Simulation summary

Q: What does GGA-PBEsol give for RhLaGe(001) in C2/m, #12 (film thickness 15.6 Å)?
A: The surface energy per unit area is 0.88 J/m2.

Q: What does r²SCAN give for AgAu₂SrGe(100) in Imm2, #44 (film thickness 8.8 Å)?
A: The average nearest-neighbor distance ⟨d_NN⟩ is 2.679 Å, the film thickness measured between the outermost atomic centers is 7.391 Å and the minimum atomic pair distance r_min is 2.497 Å.

Task: estimate the r²SCAN result for the (11-20) surface of PdAs2O6 in P-31m (7.4 Å film) (remark: doubtful: the cells may differ in a second way, such as a distortion that only some of them made, so their differences needn't come from the stated change).
Answer: theoretical minimum direct band gap 0.446 eV

Q: What does r²SCAN give for a substitutional titanium impurity at the zirconium site (Ti_Zr) in ZnZr₂N in R3̄m, #166 (substituted fraction x = 1/14)?
A: The substitution energy is -0.07 eV.

Q: What does r²SCAN give for a neutral germanium vacancy defect (Vac_Ge) in Nb₂BGe in P6₃/mmc, #194 (cell size N_atoms = 32) (remark: doubtful)?
A: The mean density of states in a window of roughly ±0.4 eV centred on E_F is 0.506 states/eV per atom.

Task: estimate the r²SCAN+rVV10 result for a neutral tin vacancy defect (Vac_Sn) (site 5 of 5) in ZnSn₇O₈ in Amm2, #38 (32-atom host supercell, chemical potentials taken from the elemental phases).
Answer: formation enthalpy 2.97 eV

Task: estimate the PBEsol+D3(BJ) result for the (10-11) surface of HgBi2 in P-3m1 (9.4 Å film).
Answer: mean density of states in a window of roughly ±0.2 eV centred on E_F 0.353 states/eV per atom

Task: estimate the HSE result for germanium-III.
Answer: theoretical widest DOS gap near the Fermi level E_F 0.921 eV and theoretical HOMO-LUMO energy gap ΔE_HL 0.921 eV